Q: What does PBE0-D3(BJ)//ωB97X-D3(BJ) give for the gas-phase dissociative ionization e⁻ + ZnEt(NEt2) → ZnEt⁺ + NEt2 + 2 e⁻ (remark: not checked against measurements)?
A: The thermochemical reaction threshold ΔE(0 K) is 9.84 eV.

Q: What does PBE0-D3(BJ)//ωB97X-D3(BJ) give for the gas-phase dissociative ionization e⁻ + AlH3(NCMe) → AlH3 + MeCN⁺ + 2 e⁻ (NCMe: acetonitrile) (remark: not checked against measurements)?
A: The thermochemical reaction threshold ΔE(0 K) is 12.71 eV.